- the intermediate in the aqueous oxidation of the Si-Ge bond of SiHF2-GeH3 (a cluster model of SiGe) by HO2⁻, 3 further explicit waters, etchant at 1 mol/L, multistep oxidation; at this point: adduct: ωB97M-V/SMD//B3LYP-D4 Si-Ge Wiberg bond order (bond to the leaving group) 0.86, intrinsic atomic orbital charge on the central Si 1.36 e, intrinsic atomic orbital charge on the leaving Ge 0.12 e, Si-O Wiberg bond order (new bond) 0.53
- second intermediate in the aqueous cleavage of the Si-Ge bond of SiH2F-GeH3 (a cluster model of SiGe) by F⁻, 3 further explicit waters, etchant at 1 mol/L, associative path; at this point: adduct: ωB97M-V/SMD//B3LYP-D4 Si-Ge Wiberg bond order (bond to the leaving group) 0.73, intrinsic atomic orbital charge on the central Si 1.16 e, intrinsic atomic orbital charge on the leaving Ge -0.01 e, Si-O Wiberg bond order (new bond) 0.25
- second transition state in the aqueous cleavage of the Si-Ge bond of Si(GeH3)(OH)2-GeH3 (a cluster model of SiGe) by HO2⁻ (keeping its O-O bond), 3 further explicit waters, etchant at 1 mol/L, associative path; at this point: Si-Ge breaks: ωB97M-V/SMD//B3LYP-D4 Si-Ge Wiberg bond order (bond to the leaving group) 0.28, intrinsic atomic orbital charge on the central Si 1.45 e, intrinsic atomic orbital charge on the leaving Ge -0.32 e
- first reaction intermediate formed when the HF2⁻ ion cleaves the Si-Ge bond of SiH2F-GeH3 (a model cluster for SiGe) in aqueous solution, 3 further explicit waters, etchant at 1 mol/L, associative path; at this point: adduct: ωB97M-V/SMD//B3LYP-D4 Si-Ge Wiberg bond order (bond to the leaving group) 0.94, intrinsic atomic orbital charge on the central Si 1.00 e, intrinsic atomic orbital charge on the leaving Ge 0.14 e